DFT results

Cu₂AgPd₃ [P3̄m1, #164]; PBEsol (remark: without LO-TO splitting); top optical phonon: 251 cm⁻¹
AlCuGe [F4̄3m, #216]; PET-MAD-S 1.6 (machine-learned potential) (remark: without LO-TO splitting); top optical phonon: 248 cm⁻¹
HfAg4Zn5 [P4/mmm]; PBEsol (remark: without LO-TO splitting); top optical phonon: 183 cm⁻¹
PdNb [C2/m, #12]; PET-MAD-S 1.6 (machine-learned potential) (remark: without LO-TO splitting); top optical phonon: 224 cm⁻¹
Pd₃MnMg₂ [P3̄m1, #164]; r2SCAN (remark: not the ground state; without LO-TO splitting); top optical phonon: 289 cm⁻¹
Co2Pt2Ni7 [C2/m]; PBEsol (remark: without LO-TO splitting); top optical phonon: 281 cm⁻¹
AlCuNiNb [F4̄3m, #216]; SevenNet-0 (machine-learned potential) (remark: without LO-TO splitting); top optical phonon: 228 cm⁻¹
FeLa₂Ge₄ [Amm2, #38]; r2SCAN (remark: doubtful; without LO-TO splitting); top optical phonon: 286 cm⁻¹
TaLa₂N₃O [Immm, #71]; MACE-MPA-0 (machine-learned potential) (remark: without LO-TO splitting); top optical phonon: 661 cm⁻¹
Al₃ZnCa₃Ge₂ [P6̄2m, #189]; PBEsol (remark: without LO-TO splitting); top optical phonon: 284 cm⁻¹
Au₃RhHf₂ [P4mm, #99]; PBEsol (remark: without LO-TO splitting); top optical phonon: 171 cm⁻¹
PtSr₂Ba₃ [Immm, #71]; SevenNet-l3i5 (machine-learned potential) (remark: without LO-TO splitting); top optical phonon: 111 cm⁻¹